First-principles data

* adsorbed WOCl4 on amorphous Al2O3 at an OH coverage of 7.2 groups per nm², intact molecule, surface coverage 0.90 nm^-2: RPBE-D3//r²SCAN+rVV10 (remark: not checked against measurements; one small patch, and a learned potential made the glass; the surface is metastable, as it has a lower form; a bond of the surface opens) adsorption energy, negative when adsorption is favourable -1.46 eV
* HfO2 (Pca21), Re on Hf's site: r²SCAN with HSE06 band edges (remark: spin-orbit coupling matters here, and is left out; less sure for a partly filled d or f shell; the host's gap may be too narrow) E(0/-) - E_VBM 4.22 eV, E_CBM - E(0/-) 1.86 eV